LAK on r2SCAN geometries run on low-density non-crystalline InGaZnO4 (mass density 5.53 g/cm³), O atom (bonded to 2 In and 1 Ga at 1.85 to 2.11 Å), pristine structure from quench run 7 (remark: such values missed their lab check; a learned potential made the glass) finished: ¹⁷O quadrupolar coupling constant C_Q = 3.59 MHz
transition-state theory on rev-vdW-DF2//r2SCAN+rVV10 run on methylated amorphous SiO2 (a model of SiOCH), with 2.8 Si-CH3 and 1.4 OH per nm², carrying the product of O-H* + Ru(EtCp)2 → O-Ru(EtCp)* + EtCpH, reaction Ru(EtCp)* + H2 → RuH* + EtCpH, cell footprint 1.45 nm², gas pressure set to 10 Pa (remark: not checked against measurements; a lower path may exist; a spin crossing wasn't calculated; one patch of a glass that a learned potential made; the precursor's own reaction is doubtful; the slab may have a lower form) finished: Arrhenius activation energy referenced to the adsorbed state at 250 °C = 1.73 eV, log10 k_fwd (k_fwd in s⁻¹, adsorbed reactant) at 250 °C = -3.4, log10 of forward reaction events per site per second at 250 °C, disregarding the reverse reaction = -10.7